Calculated properties

Compound; Space group; System; Method; Remark; Result
C-type Y₂O₃; -; Zr dopant on an Y site complexed with the O vacancy (ZrY–VO), in its lowest form at each charge; HSEsol; "the spin is unsure; not checked against measurements"; "(0/-1) charge transition level above the VBM 5.34 eV; shift per unit pressure of the (0/-1) defect level measured from the valence band edge, E_T − E_V 20 meV/GPa; rate of change with pressure of E_C − E_T for the (0/-1) level 7 meV/GPa"
monoclinic HfO₂; P2₁/c; Al dopant on a Hf site complexed with a Ta dopant on a Hf site (AlHf–TaHf), charge -1, spin 1/2, about C1 symmetry, nucleus: Hf with 7 O at 2.05 to 2.29 Å, 3.24 Å from the atom with the most spin; PBEsol on HSE06 geometries; "hardly checked against measurements for such a metal; the isotropic part lacks core polarization"; "A_iso(¹⁷⁷Hf) -7.03 MHz; ¹⁷⁷Hf anisotropic hyperfine parameter b (A∥ = a + 2b) 1.59 MHz"
hydrogen-covered (0001̄) surface of 4H-SiC; -; "reaction CH4(g) + H* → CH3* + H2(g) (exchange with a surface group; the two bonds swap partners) at a surface C atom, 0.98 nm² cell"; r²SCAN+rVV10; not checked against measurements; "energy change on reactant adsorption (adsorbed minus separated) -0.11 eV; overall reaction energy ΔE (isolated reactants → isolated products) 0.81 eV; pre-desorption reaction energy E_rxn (vs. separated reactants) 0.77 eV; energy change on desorption of the product molecule (adsorbed → gas) 0.04 eV"
bare amorphous Al2O3; -; "surface O atom (bonded to 3 Al; 1.3 Å below the adsorbate-free surface's top heavy atom) beside intact adsorbed acetic acid, coverage 0.90 per nm²"; HSE06 ΔSCF on r²SCAN+rVV10 geometries; "one small patch, and a learned potential made the glass; at best metastable, as a reacted form is lower"; "O 1s binding energy (referenced to the vacuum level of the adsorbate-free surface, calibrated to one measured line) 537.31 eV; XPS chemical shift of O 1s from the substrate component 0.48 eV"
cubic MgZn₇Se₈; F4̄3m; Cd dopant on a Zn site (CdZn), an ordered alloy, on the 4b site with 4 Se neighbours at a mean 2.47 Å; HSE06 hybrid DFT; -; only stable charge state 0.00 e
substitutional fluorine impurity (F_O) in an amorphous oxide of Ga and Zn in the atomic ratio 5:1; -; at an O site originally bonded to Ga at 1.84 Å, Ga at 1.88 Å, Ga at 1.90 Å; HSE06 hybrid DFT; "a learned potential made the glass; not checked against measurements; one site in one model"; Fermi level, counted upwards from the conduction band minimum, at which the ion takes two electrons and parts into a neutral O vacancy and a distant ion (charge +1) 0.19 eV
decomposition of surface-bound IrH(PF₃)₄ to surface-bound Ir(PF₃)₄ and H on Ir(111) with 5.0 coadsorbed O atoms per nm²; -; 1.61 nm² cell; harmonic transition-state theory on r²SCAN+rVV10//rev-vdW-DF2; "the same calculation in rev-vdW-DF2 missed its lab check on clean surfaces' barriers; any barrier to entering the layer is left out; the saddle is mainly another motion than the bond's breaking"; log10 γ (reaction probability per gas-phase collision with the surface, no blocking by the layer, 300 °C) 0.0
SiO₂/Si₀.₅Ge₀.₅(001) interface with the Si₀.₅Ge₀.₅ strained to Si; -; Si dangling bond (backed by two Si and one Ge, a centre of the Pb family) near the interface, 0.9 Å into the Si0.5Ge0.5 from interface 1, total charge 0, reaction: Si-H + H2O → Si-OH + H2; RPBE; "one path at one site in one model; the reactants have a lower arrangement; not checked against measurements"; "ΔE‡ (forward) 1.24 eV; energy of the final state relative to the initial state -0.50 eV"
gas-phase dissociation Cr(CO)4(NMe3)⁺ → Cr(CO)4 + NMe3⁺; -; -; ωB97M-V//ωB97X-D3(BJ); "not checked against measurements; far from the other functionals; the double hybrid and the other functionals disagree; a ground state's spin is unsure"; ΔE of dissociation at 0 K 2.83 eV
amorphous InGaZnO₄ bearing 6.9 OH groups per square nanometer; -; "Ta atom (in C8H20N2OTa; bonded to 2 N and O, and to 3 O of the surface) of the adsorbed product of the step O-Ta(NtBu)(NEt2)2* + H2O → O-Ta(NtBu)(NEt2)(OH)* + HNEt2 (earlier: Ta(NtBu)(NEt2)3 binds at O-H and loses NEt2 as HNEt2), coverage 0.86 per nm²"; PBEsol ΔSCF on r²SCAN+rVV10 geometries; "its lab check passed, but had no case like this; one small patch, and a learned potential made the glass; the surface is metastable, as it has a lower form; its calibration, in a metal, may not carry over; the product may have lower forms; less sure for a transition metal in a compound"; Ta 4f7/2 binding energy (referenced to the vacuum level of the adsorbate-free surface, calibrated to one measured line) 28.50 eV
clean Mo(110) surface; -; "band of the Mo-C stretch of CH bonded to two C and Mo (mixed with the symmetric Mo-C stretch of CH bonded to two C and two Mo; one mode per cell) at the reacting site after the step C5H5* → C5H4* + H* (earlier: Cp is adsorbed alone), 1.1 nm² cell"; r²SCAN+rVV10; the product may have lower forms; "mean bond distance of the stretching bonds 2.343 Å; Cartesian interatomic force constant along the bond 4.1 eV/Å²; fraction of the band's vibrational character from the assigned motion 28 %"
anosovite-type Ta₃N₅; -; interstitial Fe atom (Feᵢ), with the pure elements as reservoirs; HSE06 hybrid DFT; "a lower state may be missing; a hybrid suits this metal reservoir poorly; not checked against measurements"; "midgap formation energy -0.81 eV; ground-state defect charge for E_F − E_V = E_g/2 2 e; defect formation energy of the +4 charge state for E_F at the valence band edge -3.81 eV; defect formation energy of the +3 charge state for E_F at the valence band edge -3.56 eV; defect formation energy of the +2 charge state for E_F at the valence band edge -3.09 eV; defect formation energy of the +1 charge state for E_F at the valence band edge -1.26 eV"
(110)-oriented BaTiO₃/BaSnO₃ perovskite superlattice; -; 3 and 1 cation planes in turn, stress-free, space group Pmm2, pseudocubic axes a ≤ b; DFT-LDA; not checked against measurements; "average polar displacement of Ti along a 0.000 Å; mean polar off-centring of titanium along the b axis 0.000 Å; mean polar displacement Δ_Ti along c 0.142 Å"
Cl at the transition state for diffusion into the Si-terminated tetragonal MoSi₂(112) surface; -; 1.2 Cl atoms/nm², between its most stable site up to 2.15 Å deep and that 2.15 to 4.3 Å deep; rev-vdW-DF2; the saddle leads to a state with a displaced host atom; "maximum host-atom displacement Δr_max 1.25 Å; host-lattice strain energy 5.00 eV"
surface reaction Si₃H₈* → SiH₃SiHSiH₃* + H* on the (110) face of CsCl-type RuSi with mixed Ru–Si termination and 6.2 preadsorbed CO per nm²; -; 0.97 nm² cell; r²SCAN+rVV10//rev-vdW-DF2; "not checked against measurements; it may split as it lands; an adsorbed state may be short-lived"; reaction energy for separately adsorbed reactants and products -0.23 eV
the gas-phase ion-pair formation e⁻ + Cr(CO)4(N2) → Cr(CO)4⁻ + N2⁺ + e⁻; -; -; B2GP-PLYP-D3(BJ)//ωB97X-D3(BJ); "not checked against measurements; spin-contaminated"; thermodynamic threshold (T = 0 K) 14.88 eV
monoclinic Ga₂O₃; -; Li dopant on a Ga site complexed with an interstitial H atom (Li_Ga–Hᵢ), charge +1, spin 1, on the Ga site with 4 O at a mean 1.84 Å, about Cs symmetry, nucleus: Ga with 6 O at 1.93 to 2.07 Å, 2.0 Å from the atom with the most spin, mean of 2 alike; r²SCAN on HSE06 geometries; -; "⁶⁹Ga quadrupolar coupling constant C_Q 10.8 MHz; ∫(ρ↑ − ρ↓) dV over the atom's Voronoi cell -0.007 electrons"
gaseous RhCp(CO)(NCMe); -; name: (acetonitrile)(carbonyl)(cyclopentadienyl)rhodium; binary-encounter-Bethe (BEB) theory on G0W0 levels//ωB97X-D3(BJ); not checked against measurements; "Maxwellian-averaged ionization rate coefficient at an electron temperature of 2 eV 2.5e-15 m³/s; Maxwellian-averaged ionization rate coefficient at an electron temperature of 3 eV 1.2e-14 m³/s; Maxwellian-averaged ionization rate coefficient at an electron temperature of 5 eV 5.7e-14 m³/s; Maxwellian-averaged ionization rate coefficient at an electron temperature of 10 eV 2.4e-13 m³/s"
polar orthorhombic (Pca21) ZrO2 with Ge on 6.25% of the cation sites and Sn on 6.25% of the cation sites; -; stress-free, one quasi-random Zr28Ge2Sn2O64 cell, single domain, axis 1 the long one and 3 along the polarization as counted from fluorite; DFT-LDA; not checked against measurements; effective piezoelectric coefficient d33,f of a clamped film along c -6.32 pm/V
isolated Ni(ads) at step B (triangular microfacet) of Mg(0001); -; -; transition-state theory on r²SCAN+rVV10; "this method missed its lab check on barriers; the adatom is metastable, as it's lower once it enters or rearranges the surface"; "jump rate per path over the step edge to the lower terrace at 25 °C 3600 s⁻¹; jump rate per path over the step edge to the lower terrace at 100 °C 230000 s⁻¹; jump rate per path over the step edge to the lower terrace at 250 °C 2.6e+07 s⁻¹; jump rate per path over the step edge to the lower terrace at 400 °C 3.7e+08 s⁻¹"
amorphous In-Ga oxide (In:Ga = 1:1); -; "O atom (bonded to 2 In and 1 Ga; 3.08 Å from the defect) at an O vacancy holding one H (charge -1; as H on metal; the missing O was bonded to 1 In and 2 Ga; nearest metals Ga at 1.6 Å, Ga at 1.6 Å, In at 2.3 Å, In at 3.4 Å and Ga at 3.6 Å)"; LAK on r²SCAN geometries; "such values missed their lab check; a learned potential made the glass; metals trap two of the electrons, and in HSE06 such forms are almost never as stable as charge +1"; C_Q (e²qQ/h) of ¹⁷O 4.75 MHz
amorphous In2O3; -; "O atom (bonded to 3 In; 3.68 Å from the defect) at interstitial H (charge -1; as a hydroxyl; nearest metals In at 2.5 Å, In at 2.7 Å, In at 2.9 Å, In at 2.9 Å and In at 3.1 Å)"; HSE06 on r²SCAN geometries; "such values missed their lab check; a learned potential made the glass; the structure isn't a minimum in HSE06; it may ionize in a larger cell; metals trap two of the electrons, and in HSE06 such forms are almost never as stable as charge +1"; C_Q (e²qQ/h) of ¹⁷O 5.78 MHz
thermal ALD of RhSi on Si-terminated MnP-type RhSi(011) (axes b < a < c) from RhCp(CO)2, then SiH4, then H2; -; doses: 10 Pa for 2 s then 100 Pa for 10 s then 100 Pa for 10 s, with 5 s purges; a mean-field microkinetic model on optB88-vdW//rev-vdW-DF2 (worse than guessing on published processes); "this model missed its lab check; the model has no sink for the precursor's carbon, so any that stays limits growth; the window has gaps; near this end, the deposit may be partly another silicide or the metal"; bottom of the ALD process temperature window, scan of 50–400 °C 275 °C
a-GaZnO (Ga:Zn = 1:5); -; "Zn atom (bonded to 4 O; 2.96 Å from the defect) at interstitial H (charge +1; as a hydroxyl; nearest metals Zn at 2.3 Å, Zn at 2.5 Å, Zn at 2.5 Å, Zn at 2.6 Å and Zn at 2.7 Å)"; r2SCAN meta-GGA; "such values missed their lab check; a learned potential made the glass"; "⁶⁷Zn quadrupole coupling C_Q (eQV_zz/h) 12.4 MHz; quadrupolar asymmetry parameter η_Q 0.72"